{"compound": "Mo2WZrS6Te2", "space_group": "No. 8", "method": "PET-MAD-S 1.6 (machine-learned potential)", "remark": "doubtful: it includes the strain energy of another functional's geometry", "energy of mixing from W3ZrS6Te2 and Mo3ZrS6Te2 in the Imm2 structure [meV/atom]": 6.492}